## Mn5Ge4O18 (space group C2/m, no. 12)
a learned potential, on slabs that it relaxed and DFT didn't results
mean surface energy γ of the equilibrium morphology (slabs relaxed by ML force field, not by DFT): 0.85 J/m²
area fraction of the dominant facet family in the Wulff shape (MLIP-relaxed slabs, no DFT relaxation): 37 %
equilibrium crystal shape (ECS) flatness (slabs relaxed by ML potential, not DFT): 1.04
Wulff shape elongation (MLIP-relaxed slabs, no DFT relaxation): 1.91
ECS sphericity from MLFF-relaxed slabs without DFT relaxation: 0.82

## Fe2SnSe5 (space group P21/c, no. 14)
a learned potential, on slabs that it relaxed and DFT didn't results
mean surface energy γ of the equilibrium morphology (slabs relaxed by ML force field, not by DFT): 0.46 J/m²
area fraction of the dominant facet family in the Wulff shape (MLIP-relaxed slabs, no DFT relaxation): 57 %
equilibrium crystal shape (ECS) flatness (slabs relaxed by ML potential, not DFT): 2.53
Wulff shape elongation (MLIP-relaxed slabs, no DFT relaxation): 1.11
ECS sphericity from MLFF-relaxed slabs without DFT relaxation: 0.76

## Y3Zr3AuBi2 (space group P-62m, no. 189), face: (0 0 1)
a learned potential, on slabs that it relaxed and DFT didn't results
mean surface energy γ of the equilibrium morphology (slabs relaxed by ML force field, not by DFT): 1.36 J/m²
area fraction of the dominant facet family in the Wulff shape (MLIP-relaxed slabs, no DFT relaxation): 42 %
equilibrium crystal shape (ECS) flatness (slabs relaxed by ML potential, not DFT): 1
Wulff shape elongation (MLIP-relaxed slabs, no DFT relaxation): 1.15
ECS sphericity from MLFF-relaxed slabs without DFT relaxation: 0.96
proportion of the equilibrium habit covered by {001} faces, based on MLP-relaxed slabs without DFT re-relaxation: 2 %

## Nb3SbSe6 (space group P6322, no. 182)
a learned potential, on slabs that it relaxed and DFT didn't results
mean surface energy γ of the equilibrium morphology (slabs relaxed by ML force field, not by DFT): 0.61 J/m²
area fraction of the dominant facet family in the Wulff shape (MLIP-relaxed slabs, no DFT relaxation): 51 %
equilibrium crystal shape (ECS) flatness (slabs relaxed by ML potential, not DFT): 2.49
Wulff shape elongation (MLIP-relaxed slabs, no DFT relaxation): 1
ECS sphericity from MLFF-relaxed slabs without DFT relaxation: 0.80

## Zr7N9 (space group P-31m, no. 162), face: (0 0 1)
a learned potential, on slabs that it relaxed and DFT didn't results
mean surface energy γ of the equilibrium morphology (slabs relaxed by ML force field, not by DFT): 1.59 J/m²
area fraction of the dominant facet family in the Wulff shape (MLIP-relaxed slabs, no DFT relaxation): 53 %
equilibrium crystal shape (ECS) flatness (slabs relaxed by ML potential, not DFT): 1.38
Wulff shape elongation (MLIP-relaxed slabs, no DFT relaxation): 1
ECS sphericity from MLFF-relaxed slabs without DFT relaxation: 0.88
proportion of the equilibrium habit covered by {001} faces, based on MLP-relaxed slabs without DFT re-relaxation: 17 %

## Pb3Zr12O10 (space group Fm-3m, no. 225)
a learned potential, on slabs that it relaxed and DFT didn't results
mean surface energy γ of the equilibrium morphology (slabs relaxed by ML force field, not by DFT): 1.42 J/m²
area fraction of the dominant facet family in the Wulff shape (MLIP-relaxed slabs, no DFT relaxation): 50 %
equilibrium crystal shape (ECS) flatness (slabs relaxed by ML potential, not DFT): 1
Wulff shape elongation (MLIP-relaxed slabs, no DFT relaxation): 1
ECS sphericity from MLFF-relaxed slabs without DFT relaxation: 0.95

## SrPdC4 (space group P6/mmm, no. 191)
a learned potential, on slabs that it relaxed and DFT didn't results
mean surface energy γ of the equilibrium morphology (slabs relaxed by ML force field, not by DFT): 0.81 J/m²
area fraction of the dominant facet family in the Wulff shape (MLIP-relaxed slabs, no DFT relaxation): 59 %
equilibrium crystal shape (ECS) flatness (slabs relaxed by ML potential, not DFT): 4.77
Wulff shape elongation (MLIP-relaxed slabs, no DFT relaxation): 1
ECS sphericity from MLFF-relaxed slabs without DFT relaxation: 0.65

## Ta10Te5Se13 (space group Cm, no. 8)
a learned potential, on slabs that it relaxed and DFT didn't results
mean surface energy γ of the equilibrium morphology (slabs relaxed by ML force field, not by DFT): 0.70 J/m²
area fraction of the dominant facet family in the Wulff shape (MLIP-relaxed slabs, no DFT relaxation): 41 %
equilibrium crystal shape (ECS) flatness (slabs relaxed by ML potential, not DFT): 2.17
Wulff shape elongation (MLIP-relaxed slabs, no DFT relaxation): 1.02
ECS sphericity from MLFF-relaxed slabs without DFT relaxation: 0.84

## InMo3S3 (space group P63/m, no. 176)
a learned potential, on slabs that it relaxed and DFT didn't results
mean surface energy γ of the equilibrium morphology (slabs relaxed by ML force field, not by DFT): 0.40 J/m²
area fraction of the dominant facet family in the Wulff shape (MLIP-relaxed slabs, no DFT relaxation): 84 %
equilibrium crystal shape (ECS) flatness (slabs relaxed by ML potential, not DFT): 1
Wulff shape elongation (MLIP-relaxed slabs, no DFT relaxation): 4.62
ECS sphericity from MLFF-relaxed slabs without DFT relaxation: 0.73

## SrPtO3 (space group Pbca)
a learned potential, on slabs that it relaxed and DFT didn't results
mean surface energy γ of the equilibrium morphology (slabs relaxed by ML force field, not by DFT): 0.92 J/m²
area fraction of the dominant facet family in the Wulff shape (MLIP-relaxed slabs, no DFT relaxation): 47 %
equilibrium crystal shape (ECS) flatness (slabs relaxed by ML potential, not DFT): 1.09
Wulff shape elongation (MLIP-relaxed slabs, no DFT relaxation): 3.03
ECS sphericity from MLFF-relaxed slabs without DFT relaxation: 0.80

## KSc4O6 (space group P21/m, no. 11)
a learned potential, on slabs that it relaxed and DFT didn't results
mean surface energy γ of the equilibrium morphology (slabs relaxed by ML force field, not by DFT): 0.58 J/m²
area fraction of the dominant facet family in the Wulff shape (MLIP-relaxed slabs, no DFT relaxation): 53 %
equilibrium crystal shape (ECS) flatness (slabs relaxed by ML potential, not DFT): 2.82
Wulff shape elongation (MLIP-relaxed slabs, no DFT relaxation): 1.04
ECS sphericity from MLFF-relaxed slabs without DFT relaxation: 0.76

## In3GaSnSe3S (space group Pa-3, no. 205)
a learned potential, on slabs that it relaxed and DFT didn't results
mean surface energy γ of the equilibrium morphology (slabs relaxed by ML force field, not by DFT): 0.70 J/m²
area fraction of the dominant facet family in the Wulff shape (MLIP-relaxed slabs, no DFT relaxation): 44 %
equilibrium crystal shape (ECS) flatness (slabs relaxed by ML potential, not DFT): 1
Wulff shape elongation (MLIP-relaxed slabs, no DFT relaxation): 1
ECS sphericity from MLFF-relaxed slabs without DFT relaxation: 0.96

## InSe (space group I4/mcm)
a learned potential, on slabs that it relaxed and DFT didn't results
mean surface energy γ of the equilibrium morphology (slabs relaxed by ML force field, not by DFT): 0.38 J/m²
area fraction of the dominant facet family in the Wulff shape (MLIP-relaxed slabs, no DFT relaxation): 40 %
equilibrium crystal shape (ECS) flatness (slabs relaxed by ML potential, not DFT): 1
Wulff shape elongation (MLIP-relaxed slabs, no DFT relaxation): 1.99
ECS sphericity from MLFF-relaxed slabs without DFT relaxation: 0.90

## GaAlAs2 (space group P63mc, no. 186)
a learned potential, on slabs that it relaxed and DFT didn't results
mean surface energy γ of the equilibrium morphology (slabs relaxed by ML force field, not by DFT): 0.98 J/m²
area fraction of the dominant facet family in the Wulff shape (MLIP-relaxed slabs, no DFT relaxation): 44 %
equilibrium crystal shape (ECS) flatness (slabs relaxed by ML potential, not DFT): 1
Wulff shape elongation (MLIP-relaxed slabs, no DFT relaxation): 1.19
ECS sphericity from MLFF-relaxed slabs without DFT relaxation: 0.93

## KPt2In2 (space group I4/mmm, no. 139), face: (0 0 1)
a learned potential, on slabs that it relaxed and DFT didn't results
mean surface energy γ of the equilibrium morphology (slabs relaxed by ML force field, not by DFT): 0.88 J/m²
area fraction of the dominant facet family in the Wulff shape (MLIP-relaxed slabs, no DFT relaxation): 31 %
equilibrium crystal shape (ECS) flatness (slabs relaxed by ML potential, not DFT): 1.06
Wulff shape elongation (MLIP-relaxed slabs, no DFT relaxation): 1
ECS sphericity from MLFF-relaxed slabs without DFT relaxation: 0.96
proportion of the equilibrium habit covered by {001} faces, based on MLP-relaxed slabs without DFT re-relaxation: 5 %

## Pt2Ga3 (space group P-3m1, no. 164), face: (0 0 1)
a learned potential, on slabs that it relaxed and DFT didn't results
mean surface energy γ of the equilibrium morphology (slabs relaxed by ML force field, not by DFT): 1.31 J/m²
area fraction of the dominant facet family in the Wulff shape (MLIP-relaxed slabs, no DFT relaxation): 61 %
equilibrium crystal shape (ECS) flatness (slabs relaxed by ML potential, not DFT): 1
Wulff shape elongation (MLIP-relaxed slabs, no DFT relaxation): 1.07
ECS sphericity from MLFF-relaxed slabs without DFT relaxation: 0.91
proportion of the equilibrium habit covered by {001} faces, based on MLP-relaxed slabs without DFT re-relaxation: 6 %

## Cs2Cu2HgSeS2 (space group Cmcm, no. 63)
a learned potential, on slabs that it relaxed and DFT didn't results
mean surface energy γ of the equilibrium morphology (slabs relaxed by ML force field, not by DFT): 0.21 J/m²
area fraction of the dominant facet family in the Wulff shape (MLIP-relaxed slabs, no DFT relaxation): 35 %
equilibrium crystal shape (ECS) flatness (slabs relaxed by ML potential, not DFT): 1.02
Wulff shape elongation (MLIP-relaxed slabs, no DFT relaxation): 1.29
ECS sphericity from MLFF-relaxed slabs without DFT relaxation: 0.92

## Rb2Ba4Mn5TeO18 (space group P-3m1, no. 164), face: (1 1 6)
a learned potential, on slabs that it relaxed and DFT didn't results
mean surface energy γ of the equilibrium morphology (slabs relaxed by ML force field, not by DFT): 0.70 J/m²
area fraction of the dominant facet family in the Wulff shape (MLIP-relaxed slabs, no DFT relaxation): 70 %
equilibrium crystal shape (ECS) flatness (slabs relaxed by ML potential, not DFT): 1
Wulff shape elongation (MLIP-relaxed slabs, no DFT relaxation): 2.24
ECS sphericity from MLFF-relaxed slabs without DFT relaxation: 0.86
proportion of the equilibrium habit covered by {116} faces, based on MLP-relaxed slabs without DFT re-relaxation: 0.00 %

## tetragonal Nb5Ge3, face: (0 0 1)
a learned potential, on slabs that it relaxed and DFT didn't results
mean surface energy γ of the equilibrium morphology (slabs relaxed by ML force field, not by DFT): 2.42 J/m²
area fraction of the dominant facet family in the Wulff shape (MLIP-relaxed slabs, no DFT relaxation): 30 %
equilibrium crystal shape (ECS) flatness (slabs relaxed by ML potential, not DFT): 1.15
Wulff shape elongation (MLIP-relaxed slabs, no DFT relaxation): 1
ECS sphericity from MLFF-relaxed slabs without DFT relaxation: 0.98
proportion of the equilibrium habit covered by {001} faces, based on MLP-relaxed slabs without DFT re-relaxation: 3 %

## Ba4IrO6 (space group R-3c)
a learned potential, on slabs that it relaxed and DFT didn't results
mean surface energy γ of the equilibrium morphology (slabs relaxed by ML force field, not by DFT): 0.94 J/m²
area fraction of the dominant facet family in the Wulff shape (MLIP-relaxed slabs, no DFT relaxation): 44 %
equilibrium crystal shape (ECS) flatness (slabs relaxed by ML potential, not DFT): 1
Wulff shape elongation (MLIP-relaxed slabs, no DFT relaxation): 1.36
ECS sphericity from MLFF-relaxed slabs without DFT relaxation: 0.93

## BaBiO3 (space group Pnma)
a learned potential, on slabs that it relaxed and DFT didn't results
mean surface energy γ of the equilibrium morphology (slabs relaxed by ML force field, not by DFT): 0.61 J/m²
area fraction of the dominant facet family in the Wulff shape (MLIP-relaxed slabs, no DFT relaxation): 39 %
equilibrium crystal shape (ECS) flatness (slabs relaxed by ML potential, not DFT): 1.09
Wulff shape elongation (MLIP-relaxed slabs, no DFT relaxation): 1.1
ECS sphericity from MLFF-relaxed slabs without DFT relaxation: 0.90

## defect chalcopyrite cadmium indium telluride
a learned potential, on slabs that it relaxed and DFT didn't results
mean surface energy γ of the equilibrium morphology (slabs relaxed by ML force field, not by DFT): 0.55 J/m²
area fraction of the dominant facet family in the Wulff shape (MLIP-relaxed slabs, no DFT relaxation): 34 %
equilibrium crystal shape (ECS) flatness (slabs relaxed by ML potential, not DFT): 1
Wulff shape elongation (MLIP-relaxed slabs, no DFT relaxation): 1.05
ECS sphericity from MLFF-relaxed slabs without DFT relaxation: 0.96

## RbAl3SnAs4 (space group P3m1, no. 156)
a learned potential, on slabs that it relaxed and DFT didn't results
mean surface energy γ of the equilibrium morphology (slabs relaxed by ML force field, not by DFT): 0.77 J/m²
area fraction of the dominant facet family in the Wulff shape (MLIP-relaxed slabs, no DFT relaxation): 37 %
equilibrium crystal shape (ECS) flatness (slabs relaxed by ML potential, not DFT): 1.26
Wulff shape elongation (MLIP-relaxed slabs, no DFT relaxation): 1
ECS sphericity from MLFF-relaxed slabs without DFT relaxation: 0.92

## LaFe2Si2C (space group I4/mmm, no. 139), face: (0 0 1)
a learned potential, on slabs that it relaxed and DFT didn't results
mean surface energy γ of the equilibrium morphology (slabs relaxed by ML force field, not by DFT): 1.78 J/m²
area fraction of the dominant facet family in the Wulff shape (MLIP-relaxed slabs, no DFT relaxation): 41 %
equilibrium crystal shape (ECS) flatness (slabs relaxed by ML potential, not DFT): 1
Wulff shape elongation (MLIP-relaxed slabs, no DFT relaxation): 1.06
ECS sphericity from MLFF-relaxed slabs without DFT relaxation: 0.95
proportion of the equilibrium habit covered by {001} faces, based on MLP-relaxed slabs without DFT re-relaxation: 2 %